Calculated properties

## Na6O(CO3)2(11-20) surface in R-3
DFT-r2SCAN results
surface energy: 0.3 J/m2

## Mg3Se2S in I-4m2, (100) surface
r²SCAN+rVV10 results
surface energy: 0.7 J/m2